Calculated properties

transition-state theory on rev-vdW-DF2//r²SCAN+rVV10 gives the reaction [C5H9O2]* + Hf(NMe2)4 → NMe2* + [C5H9O2]Hf(NMe2)3* (Hf(NMe2)4 = tetrakis(dimethylamido)hafnium) at a full inhibitor layer of pivalic acid (bound by tBuCOOH → C5H9O2* + ½ H2; 3.8 per nm²) on bare Ru(0001) (1.57 nm² cell, gas at 10 Pa) (remark: not checked against measurements; with estimated vibrations) a log10 of the first-order rate constant for reaction of the adsorbed species, in s⁻¹, at 250 °C of -14.5.
LAK on r²SCAN geometries gives an O atom (neighbours Ga at 1.84 Å (which has 4 O), Zn at 1.86 Å (3 O), Zn at 1.87 Å (4 O); 2.8 Å from the defect) at interstitial H (charge 0; as H on metal; nearest metals Zn at 1.8 Å, Zn at 1.9 Å, Zn at 3.0 Å, Ga at 3.2 Å and Zn at 3.3 Å) in amorphous Ga-Zn-O with Ga:Zn = 1:1 (remark: a learned potential made the glass; the structure isn't a minimum in HSE06; this form is never the stable one in HSE06) a ¹⁷O a$_{iso}$ of -18.5 MHz, a smallest-magnitude principal value of the ¹⁷O hyperfine tensor of -2.2 MHz, a principal ¹⁷O HFCC (middle in magnitude) of -2.3 MHz and a principal value of A(¹⁷O) with the largest magnitude of -51.0 MHz.
r²SCAN predicts that an In atom (neighbours O at 2.08, 2.13, 2.18, 2.28, 2.29 and 2.30 Å; nearest metal In at 3.26 Å; 4.43 Å from the defect) at an O vacancy (charge +1; the missing O was bonded to 2 In and 2 Ga; nearest metals Ga at 1.8 Å, Ga at 2.2 Å, In at 2.5 Å, In at 2.6 Å and In at 3.6 Å) in amorphous In-Ga-O with In:Ga = 3:1 (remark: not checked against measurements; a learned potential made the glass; it may ionize in a larger cell; this method's Ga and In couplings were 30 to 70% too small in two measured radicals; the isotropic part lacks core polarization; this form is never the stable one in HSE06) has a ¹¹⁵In hyperfine tensor average (A$_{xx}$ + A$_{yy}$ + A$_{zz}$)/3 of 98.0 MHz, a smallest-magnitude eigenvalue of the In-115 hyperfine matrix of 96.0 MHz, an A$_{mid}$(¹¹⁵In) (hyperfine principal value of intermediate magnitude) of 96.0 MHz and a largest-magnitude principal value of the ¹¹⁵In hyperfine tensor of 101 MHz.
r²SCAN predicts that polar orthorhombic (Pca21) HfO$_2$ ((101) film at +1% biaxial strain, lowest unconstrained path found for polarization reversal in 32 formula units) (remark: not checked against measurements) has a switching barrier E$_b$ of 69.9 meV per formula unit.
r²SCAN-D4//ωB97X-D3(BJ) predicts that the gas-phase dissociative electron attachment e⁻ + Si(CH2tBu)Cl3 → Si(CH2tBu)Cl2⁻ + Cl (remark: not checked against measurements) has a 0 K thermochemical threshold energy of 2.60 eV.
ωB97M-V/SMD//B3LYP-D4 predicts that the aqueous cleavage of the Si-O bond of Si(NH2)3-OSiH3 (a cluster model of silicon oxynitride) by OH⁻ (3 further explicit waters, etchant at 1 mol/L, associative path) (remark: this method missed its lab check) has a free energy of the pre-reaction complex with respect to the isolated reactants at 25 °C of 32.3 kJ mol⁻¹, a Gibbs free energy of the first transition state (Si-O bond formation and H transfer) relative to the separated reactants at 25 °C of 66.7 kJ mol⁻¹, a ΔG of the adduct intermediate with respect to the separate reactants at 25 °C of 21.0 kJ mol⁻¹, a free energy of the second transition state (Si–O bond breaking) relative to the isolated reactants at 25 °C of 45.2 kJ mol⁻¹ and a ΔG of the product complex vs. separated reactants (25 °C) of -8.9 kJ mol⁻¹.
LC-ωPBE-D3(BJ)/SMD//B3LYP-D4 gives the wet-etch reaction in which liquid water breaks the Si-Si bond of silicon modeled as a Si(SiH$_3$)$_2$(OH)-SiH$_3$ cluster (6 further explicit waters, in pure water, associative path) (remark: this method missed its lab check) a Gibbs energy of activation at 25 °C taken as the largest increase from the reactants or any preceding minimum of 104.3 kJ mol⁻¹ and a per-bond log10 TST rate (rate in s⁻¹) in water alone at T = 25 °C of -5.5.
RPBE//rev-vdW-DF2 predicts that the loss of one H atom from adsorbed CH$_2$CC to the Co/Si-terminated CoSi(100) surface, leaving CHCC* and H* (remark: not checked against measurements) has a reaction energy E$_{rxn}$, non-interacting separate adsorbates of 0.35 eV.
LAK on r²SCAN geometries predicts that an O atom (bonded to 1 In and 3 Zn; 3.36 Å from the defect) at an O vacancy (charge +2; the missing O was bonded to 3 In and 1 Zn; nearest metals In at 2.0 Å, In at 2.2 Å, In at 2.6 Å, Zn at 2.8 Å and Zn at 2.9 Å) in amorphous In-Zn-O with In:Zn = 1:3 (remark: such values missed their lab check; a learned potential made the glass; includes a lasting rearrangement of the glass) has a NQCC C_Q for ¹⁷O of -2.84 MHz.
harmonic transition-state theory on RPBE//rev-vdW-DF2 predicts that the reaction TiCl$_4$* + SiH$_3$* → TiCl$_3$* + SiH$_3$Cl* on the Si-terminated C54-TiSi$_2$(111) surface (remark: a pose with a barely broken bond is lower; further bonds break past the saddle) has a 300 °C reverse rate constant per site at unit coverages, log10(k/s⁻¹) of 5.0.
PBEsol on HSE06 geometries gives an O interstitial in ZnGaInO$_4$ in P2/m, #10 (Ga and Zn ordered in rows, charge +1, spin 1/2, about Cs symmetry, nucleus: O with 1 O at 1.31 Å, 1 Ga at 2.04 Å and 1 In at 2.31 Å, part of the defect and with the most spin) (remark: the state is in doubt) a ¹⁷O A$_{iso}$ of -17.0 MHz, a uniaxial hyperfine constant b of the oxygen-17 nucleus (A∥ = a + 2b) of -67.7 MHz and a N↑ − N↓ in the atom's Voronoi cell of 0.405 electrons.
LAK on r²SCAN geometries gives InGaZnO$_4$ in the R3m structure with 25% Tl occupancy of the In positions (dopant density 3.1×10²¹ cm⁻³) (crystal with Ga and Zn in separate layers, periodic array of neutral dopants, at the undoped r2SCAN lattice, no spin-orbit coupling) (remark: not checked against measurements) a conduction band velocity normalized to the undoped band's at the level one electron per dopant would reach (corrected for the dopant array's band folding) of 0.98, an unfolded conduction-band spectral weight at the Fermi level expected for one electron per dopant of 70 %, a Tl character of the CB (at E$_F$ for 1 e⁻ per dopant) of 29 % and a replaced-atom character of the undoped conduction band at the energy corresponding to a filling of one electron per dopant of 5.9 %.
r²SCAN+rVV10 predicts that the reaction CH3* + H* → CH4(g) (recombinative desorption) at the two atoms of one dimer (Ge-CH3 and Ge-H) on otherwise Cl-covered Si(001)-2×1 (2.36 nm² cell) has a zero-point correction to the activation barrier of -0.11 eV and a zero-point correction to the reaction energy (to the separated products) of 0.00 eV.
HSE06 (relaxed in HSE06) predicts that substitutional N at the O site in a-InGaZnO with In:Ga:Zn = 1:1:2 (at an O site originally bonded to Zn at 1.92 Å, Zn at 1.95 Å, In at 2.11 Å) (remark: a learned potential made the glass; not checked against measurements, and a related check on crystals missed; the RPA puts such levels lower in energy; one site in one model; includes a lasting rearrangement of the glass) has a (+/-) defect level below the bottom of the conduction band of 0.49 eV.
B3LYP-D4/C-PCM gives the aqueous cleavage of the Si-O bond of Si(OSiH3)2(SiH3)-OSiH3 (a cluster model of silicon's native oxide) by OH⁻ (3 further explicit waters, etchant at 1 mol/L, associative path) (remark: this method missed its lab check) a Gibbs free energy increase at 25 °C between the two points that define the ωB97M-V barrier of 58.2 kJ mol⁻¹.
scalar-relativistic LDA predicts that the potassium–niobium neutral-atom pair in isolation (lowest electronic state found, relative to the separate atoms) (remark: not checked against measurements) has an E$_{int}$ at R = 1.2 Å of 54.32 eV, an E$_{int}$ at R = 1.3 Å of 36.01 eV, an E$_{int}$ at R = 1.4 Å of 23.81 eV, an E$_{int}$ at R = 1.5 Å of 15.54 eV, an E$_{int}$ at R = 1.6 Å of 9.954 eV and an E$_{int}$ at R = 1.8 Å of 3.766 eV.
r²SCAN+rVV10 gives a shorted capacitor of tetragonal (P4mm) KNbO3 (001) between Ni-ended NiAl(001) electrodes (17 cation planes thick, ending in NbO2, CsCl-type NiAl strained to fit the film, abrupt single-domain model, planes counted from the interface that the polarization points away from) (remark: not checked against measurements) an out-of-plane polar displacement of cations relative to anions in cation layer 1 of 0.09 angstrom, an out-of-plane polar displacement of cations relative to anions in cation layer 2 of 0.10 angstrom, an out-of-plane polar displacement of cations relative to anions in cation layer 3 of 0.14 angstrom, an out-of-plane polar displacement of cations relative to anions in cation layer 4 of 0.09 angstrom, an out-of-plane polar displacement of cations relative to anions in cation layer 5 of 0.14 angstrom and an out-of-plane polar displacement of cations relative to anions in cation layer 6 of 0.08 angstrom.
r²SCAN+rVV10 gives vacancy-compensated Mn-doped Pca2₁ ZrO$_2$, Mn on 9.38% of cation sites and vacancies on 4.69% of O sites (stress-free, one quasi-random Zr29Mn3O61 cell, uniform polarization reversal with oxygen crossing the cation planes, through Pbcm) (remark: a more distorted form of the stress-free polar phase is lower) a mean distance moved by the anions relative to the cations of 0.799 angstrom and a mean effective charge of an anion over its switching displacement of -1.99 e.
r²SCAN-D4//ωB97X-D3(BJ) gives GeCl$_3$(OH) → GeCl$_3$ + OH (gas phase) (remark: not checked against measurements) a bond cleavage energy at 0 K of 3.95 eV.
a collision-limit estimate on ωB97M(2)//PBE0-D3(BJ) gives the gas-phase reaction PFCl2 → PCl2 + F (remark: not checked against measurements) a log10 of an upper bound on the high-pressure rate constant in s⁻¹ at 200 °C of -36.6, a log10 of an upper bound on the high-pressure rate constant in s⁻¹ at 300 °C of -27.2 and a log10 of an upper bound on the high-pressure rate constant in s⁻¹ at 400 °C of -20.6.
ωB97M-V//PBE0-D3(BJ) gives the gas-phase reaction PtCl4 → PtCl3 + Cl (remark: not checked against measurements; the functionals disagree widely) a bond strength as the dissociation enthalpy at T = 298 K of 165.3 kJ mol⁻¹, a ΔG (298 K, 1 bar) of 122 kJ mol⁻¹, a ΔG (500 K, 1 bar) of 92 kJ mol⁻¹ and a ΔG (700 K, 1 bar) of 64 kJ mol⁻¹.
ωB97M-V//ωB97X-D3(BJ) predicts that the gas-phase dissociative electron attachment e⁻ + PH2(SMe) → PH2 + SMe⁻ (remark: not checked against measurements) has a 0 K thermochemical threshold energy of 0.95 eV.
rev-vdW-DF2 predicts that solid Zr(C9H19O4Si2)2(OSiMe3)2 (C9H19O4Si2 has SMILES C[Si](C)(C)OC(=O)C=C([O-])O[Si](C)(C)C) (molecular crystal, space group C2/c, 2 formula units per primitive cell) (remark: this method missed its lab check on differences between like compounds; the volume may be wrong, to judge by measurements; this functional's sublimation energies depend on the pseudopotentials) has a ΔE$_{sub}$ (static, no vibrations) of 164.9 kJ mol⁻¹, a subl. enthalpy (298 K) of 160.2 kJ mol⁻¹, a cohesive energy of the crystal relative to unrelaxed molecules of 183.0 kJ mol⁻¹ and a negative of the intramolecular strain energy in the crystal of -18.1 kJ mol⁻¹.
r²SCAN+rVV10 gives a single Rh adatom on W(110) (remark: this method missed its lab check on barriers) a hopping barrier along the easiest diffusion direction of 0.767 eV.
ωB97M-V//ωB97X-D3(BJ) gives the gas-phase reaction of IrF$_6$ with HN(CH$_3$)$_2$ to form Ir(N(CH$_3$)$_2$)F$_5$ by proton transfer and HF elimination (remark: this method missed its lab check on transition metals' reaction enthalpies; spin-contaminated; strong spin-orbit coupling is left out) a H(products) − H(reactants) at 298 K of -191.8 kJ mol⁻¹, a Gibbs free energy of reaction at 100 °C and 1 bar of -188.3 kJ mol⁻¹, a Gibbs free energy of reaction at 200 °C and 1 bar of -187.4 kJ mol⁻¹, a Gibbs free energy of reaction at 300 °C and 1 bar of -186.7 kJ mol⁻¹ and a Gibbs free energy of reaction at 400 °C and 1 bar of -186.1 kJ mol⁻¹.
r²SCAN+rVV10 gives an isolated Ir adatom on Ag(111) (unreacted with the surface) (remark: this method missed its lab check) an energy gain on adsorption of an isolated atom, E(slab) + E(free atom) − E(adatom/slab) of 3.28 eV.
LAK on r²SCAN geometries gives a Zn atom (bonded to 4 O; to 5 O without the defect; 3.98 Å from the defect) at an O vacancy holding two H (charge 0; as two H on metals; the missing O was bonded to 2 In and 2 Zn; nearest metals In at 2.2 Å, In at 2.2 Å, Zn at 2.6 Å, Zn at 3.1 Å and In at 3.7 Å) in amorphous In-Ga-Zn oxide (In:Ga:Zn = 2:1:2) (remark: such values missed their lab check; a learned potential made the glass) a ⁶⁷Zn NQCC (C_Q) of 29.3 MHz.
HSE predicts that substitutional N at the O site in a-InGaZnO with In:Ga:Zn = 4:1:1 (at an O site originally bonded to Ga at 1.98 Å, In at 2.11 Å, In at 2.23 Å, In at 2.43 Å) (remark: a learned potential made the glass; not checked against measurements, and a related check on crystals missed; a single hole may be bound too weakly; one site in one model) has a donor ionization energy (+/0) of 0.55 eV, a (0/-) defect level below the bottom of the conduction band of 0.70 eV, a (+/0) defect level above the top of the valence band of 1.82 eV and an acceptor ionization energy (0/-) of 1.67 eV.
r²SCAN predicts that an O atom (bonded to 3 In; 2.63 Å from the defect) at interstitial H (charge -1; as H on metal; nearest metals Zn at 1.6 Å, In at 2.1 Å, In at 3.1 Å, In at 3.6 Å and Zn at 3.6 Å) in amorphous In-Zn oxide (In:Zn = 2:1) (remark: such values missed their lab check; a learned potential made the glass; usually not the lowest form at this charge) has a NQCC C_Q for ¹⁷O of 4.16 MHz and a quadrupolar asymmetry parameter η$_Q$ of 0.64.
r²SCAN-D4/SMD//B3LYP-D4 with 12 explicit outer waters predicts that the aqueous equilibrium [Zn(C6H5O7)(H2O)3]⁻ ⇌ [Zn(C6H5O7)(OH)(H2O)]²⁻ + H2O + H⁺ (ligand, in any protonation state: citrate) (remark: the same calculation in ωB97M-V/SMD missed its lab check; the method's mean absolute error on like measurements is 2.6 log units) has a pKa (25 °C) of 12.1.
PBEsol (partly with r²SCAN force constants) + T-matrix and Boltzmann transport predicts that S incorporated on the As sublattice in InAs (charge +1, no free-carrier scattering, 1e20 defects/cm³) (remark: the same calculation in r2SCAN missed its lab check on dopants that give free carriers; the defect's scattering is probably a little low; the host's gap nearly or wholly closes in this functional) has a lattice thermal conductivity at 300 K with a boundary scattering length of 20 nm of 2.92 W/m·K, a lattice thermal conductivity at 300 K with a boundary scattering length of 100 nm of 6.08 W/m·K and a lattice thermal conductivity at 300 K with a boundary scattering length of 1000 nm of 11.8 W/m·K.
r²SCAN+rVV10 predicts that one HF molecule in low-density amorphous SiO$_2$ (remark: not checked against measurements; the glass is a bond-switching model; in some cells one of the path's saddles is unconfirmed, so the barrier may be too low, or a lower path may be missing) has a median activation energy of permeability for 5 model cells (peak of the lowest-barrier path across the glass, gas-phase reference) of -0.23 eV, a gas permeation activation barrier with zero-point vibrational energy (free gas to the highest point on the easiest path through the amorphous matrix, median for 5 cells) of -0.19 eV, a diffusion energy barrier ΔE$_{diff}$ (top of the easiest pathway through the glass, with the lowest-energy site as zero), median value for 5 cells of 0.31 eV and a ZPE-corrected E$_a$ for diffusion (energy maximum on the lowest-barrier route through the amorphous solid, relative to the deepest site, median of 5 cells) of 0.26 eV.